Simulation summary

| crystal | symmetry | functional | result | measured |
|---|---|---|---|---|
| ordered Cu3In0.5Ga0.5 | Pmm2, No. 25 | r2SCAN | average Bader volume of Cu 12.5 Å³; average Bader volume of In 15.9 Å³; average Bader volume of Ga 13.3 Å³ | - |
| PdV2S4 | P-1 | HSE06 | calculated smallest direct band-gap energy Eg,dir 0.90 eV | - |
| Zn2Rb3CsH8 | P-3m1, No. 164 | r2SCAN | in-plane (ab) hole effective mass 4.4 m₀; mh* along c 2.6 m₀ | - |
| NpPb2KBr8 | P2/m, No. 10 | r2SCAN+rVV10 | CBM effective mass 38.00 m₀ | - |
| SnAuPdSc | F-43m, No. 216 | r2SCAN | shortest Pd–Sn distance 2.88 angstrom; shortest Sc–Au distance 2.88 angstrom; shortest Sc–Pd distance 2.88 angstrom | - |
| PaYRb2Se4 | P2/m, No. 10 | r2SCAN+rVV10 | net spin moment 0.00 Bohr magnetons per atom | - |
| Fe5Si3 | Cmmm | r2SCAN | enthalpy of formation -0.21 eV/atom | Fe5Si3 (P63/mcm): formation enthalpy -245 kJ/mol (298 K) |
| HfSbS | C2/m | r2SCAN | compression modulus 41 GPa | - |